Q: What does r²SCAN give for the wurtzite magnesium telluride(10-10) surface [P6_3mc] (film thickness 4.0 Å)?
A: The theoretical E_gap is 3.48 eV.
When bulk MgTe (β, wurtzite, P63mc) is measured, the band gap is 3.49 eV (direct).